Computed values

r2SCAN+rVV10 gives In1 Na2 Pd1 Pt1 (space group P2/m) a cell volume per atom of 21.3 Å^3/atom.
DFT (PBEsol) gives Pd5RhTe4 (space group C2) a cell volume per atom of 20.5 Å^3/atom.